First-principles data

r2SCAN+rVV10+SOC predicts that SrCaPd2Al4Si2 (C2) (+2.4% biaxial strain in the (100) plane, other dimensions held) has a density of states within about 0.2 eV of the Fermi level of 0.274 states/eV per atom.
LDA gives Ba2Pt3CuSn4 (P-4m2) a density of states within about 0.2 eV of the Fermi level of 0.518 states/eV per atom.